DFT results

- a-In-Sn-O (In:Sn = 9:1) containing an H_i defect, S3 (153-atom structural model): HISS (remark: a learned potential made the glass; the activation energy is too high, to judge by measurements on In-Ga-Zn oxides) long-range migration enthalpy Em from the ground-state site, q = +1 1.34 eV
- a-In-W-O (In:W = 14:1) containing an H_i defect, S3 (156-atom structural model): HISS (remark: a learned potential made the glass; the activation energy is too high, to judge by measurements on In-Ga-Zn oxides) long-range migration enthalpy Em from the ground-state site, q = +1 1.53 eV